Computed values

formula & symmetry & method & result \\
\hline
Cu-Au-Ga compound Cu6Au8Ga & No. 148 & r2SCAN meta-GGA & Cu 3d PDOS per atom integrated over occupied states 9.8; Cu 3d-band center vs. EF (occupied states) -2.80 eV; Au 5d PDOS per atom integrated over occupied states 9.8; Au 5d-band center vs. EF (occupied states) -4.41 eV; Ga 4s PDOS per atom integrated over occupied states 1.5; Ga 4s-band center vs. EF (occupied states) -6.61 eV \\
Sc-Ir-Ga compound ScIrGa & No. 62 & r2SCAN meta-GGA & Ga 4p PDOS per atom integrated over occupied states 2.3; Ga 4p-band center vs. EF (occupied states) -3.40 eV \\